First-principles data

Within one-shot HSE06 on r2SCAN+rVV10 orbitals and geometries, a free-standing (111) film of 5 cation layers cut from polar orthorhombic (Pca21) HfO2 (polar axis c, with 3 H2O taken up on each face per 45 Å² cell) (remark: the same calculation in r2SCAN+rVV10 missed its lab check; includes the effect of the field from its faces' net charge) is found to have an adsorption energy per H2O relative to the bare film (negative if favorable) of -1.157 eV. gaseous Si(OH)2(OMe)⁺ (singlet, cation of: dihydroxo(methoxo)silicon) was studied in ωB97X-D3(BJ), where its shortest centre–ligand Si–O bond distance equals 1.551 Å, its max. central atom-ligand distance d(Si-O) equals 1.571 Å, its narrowest O–Si–O angle equals 119 degrees and its largest angle subtended at Si by two O atoms equals 121 degrees. Within HSE06, a vacancy of Ge next to a vacancy of Si in zinc-blende SiGe (F-43m) (an ordered alloy, charge -2, spin 1, about Cs symmetry, nucleus: Ge with 4 Si at 2.40 to 2.43 Å, 4.06 Å from the atom with the most spin, mean of 2 alike) (remark: the isotropic part lacks core polarization) is found to have a ⁷³Ge isotropic HF parameter a of -6.21 MHz and a ⁷³Ge anisotropic hf coupling A_aniso (A∥ = A_iso + 2A_aniso) of -0.92 MHz. The reaction O-H* + RuCpEt(CO)2 → O-RuEt(CO)2* + CpH (RuCpEt(CO)2 = dicarbonyl(cyclopentadienyl)(ethyl)ruthenium) on Cu2O(100) with bridging OH at an areal density of 5.6/nm², standing in for copper's native oxide (1.43 nm² cell) was studied in rev-vdW-DF2//r2SCAN+rVV10 (remark: not checked against measurements), where its E(adsorbed products) − E(separated reactants) equals 0.61 eV, its overall energy change of reaction from isolated reactants to isolated products equals 0.89 eV, its reaction energy including product desorption, relative to the separated reactants, with the surface annealed equals 0.54 eV and its E_des of the gaseous product equals 0.28 eV.